First-principles data

- KSeF5 in Pnma: r²SCAN mean Bader charge (K) 0.93 e, mean Bader charge (Se) 2.42 e, mean Bader charge (F) -0.67 e
- Tl2C2O4 (thallium(I) oxalate) in P21/c: r²SCAN hole mass (at 16° from [10−1]) 1.1 m_e, hole mass (at 16° from [101]) 2.1 m_e, hole mass (along b) 3.4 m_e